Formula  Space group  System  Method  Remark  Result
MnFe3Ga4  P4/mmm  -  DFT-PBEsol  -  GH 85.87 GPa; polycrystalline Young's modulus (Hill) 223.1 GPa; C11 251.8 GPa; C12 149.5 GPa; C13 154.6 GPa; C33 242.2 GPa
MnFe5Co2  Pmmm  -  MACE-MPA-0 (machine-learned potential)  -  GH 92.71 GPa; polycrystalline Young's modulus (Hill) 238.5 GPa; Voigt-Reuss-Hill Poisson ratio ν_VRH 0.286; longitudinal acoustic velocity (polycrystalline average) 6.206 km s⁻¹; polycrystalline transverse sound velocity 3.396 km s⁻¹; Debye temperature ΘD from the average sound velocity 497.0 K
ZrPd5Ag2  I4/mmm  -  MACE-MPA-0 (machine-learned potential)  -  GH 50.23 GPa; polycrystalline Young's modulus (Hill) 133.2 GPa; C11 176.4 GPa; C12 108.9 GPa; C13 104.3 GPa; C33 164.5 GPa
Fe4Co3PtB4  Amm2  -  PET-OMat-S (machine-learned potential)  -  GH 96.61 GPa; polycrystalline Young's modulus (Hill) 254.4 GPa; Voigt-Reuss-Hill Poisson ratio ν_VRH 0.317; longitudinal acoustic velocity (polycrystalline average) 6.178 km s⁻¹; polycrystalline transverse sound velocity 3.200 km s⁻¹; Debye temperature ΘD from the average sound velocity 505.9 K
La2Ni3MnSi4  P-4m2  on the lattice of La2Ni3MnGe4  PET-OMat-S (machine-learned potential)  -  GH 46.66 GPa; polycrystalline Young's modulus (Hill) 117.0 GPa; C11 139.0 GPa; C12 33.40 GPa; C13 60.39 GPa; C33 125.9 GPa
CaCo3CuB  P6/mmm  -  SevenNet-0 (machine-learned potential)  -  GH 48.80 GPa; polycrystalline Young's modulus (Hill) 130.9 GPa; C11 182.8 GPa; C12 94.84 GPa; C13 113.1 GPa; C33 247.9 GPa
UCo2Ge2  P4/mmm  -  MACE-MPA-0 (machine-learned potential)  -  GH 58.35 GPa; polycrystalline Young's modulus (Hill) 154.0 GPa; Voigt-Reuss-Hill Poisson ratio ν_VRH 0.320
Mn6ZnSn  P-6m2  -  PET-OMat-S (machine-learned potential)  not the ground state  GH 44.10 GPa; polycrystalline Young's modulus (Hill) 114.9 GPa; C11 152.6 GPa; C12 97.69 GPa; C13 49.05 GPa; C33 177.7 GPa